{"compound": "bare RuAl(110) surface", "system": "ordered monolayer of the carboxylic acid C12H22O2 (R-COOH → RCOO* + ½ H2, R = undec-10-enyl), 3.99 molecules per nm², 1 per cell", "method": "optB88-vdW on rev-vdW-DF2 geometries", "remark": "this kind of calculation missed its lab check; r2SCAN+rVV10's magnetism here may be an artefact; such changes were mostly too negative; noisy by about 0.05 eV", "ΔWF upon coating [eV]": -1.13}